Computed values

rev-vdW-DF2 predicts that WMo2VTe8 (space group Pm) has a volume of 25.8 Å³ per atom.